Computed values

LDA predicts that the (110) surface of MnAgAl2 in P4/mmm (7.9 Å film) (remark: doubtful) has a spin polarization ratio near the Fermi energy of -34.89 %.